DFT results

With PET-MAD-S 1.6 (machine-learned potential), we obtain for the (11-20) surface of In2GaAs3 [P3m1] (8.4 Å film) a surface energy of 0.55 J/m².
Calculations on hexagonal diamond elemental tin (10-11) [P6_3/mmc] (8.8 Å film, hydrogen-capped) with PET-MAD-S 1.6 (machine-learned potential) yield a surface energy relative to the bulk and H2 molecules of 0.627 J/m².